Y diffusion via vacancies in tetragonal Al3 Ru2 (I4/mmm) (on Ru's site, paired with a vacancy of Ru) was studied in optB86b-vdW on r2SCAN geometries (remark: not checked against measurements), where its binding energy of the solute–vacancy pair (positive values mean binding) equals 0.99 eV.
Within rev-vdW-DF2//r2SCAN+rVV10, the etch step (*Ge)3GeBr + Br(g) → (*Ge)2GeBr2 + *Ge• (Br• breaking the Ge-Ge back bond) on (111) surface of germanium with one H atop every top-layer Ge atom (1.25 nm² cell) (remark: r2SCAN+rVV10 missed its lab check on barriers; a barrierless path may exist; its electronic state is in doubt; semilocal DFT tends to lower or remove radicals' barriers; the products lie above the transition state; the saddle covers only part of the step; the saddle may be that of another motion; without the halogen atom's spin-orbit coupling) is found to have an ETS − E_separated reactants of -1.09 eV.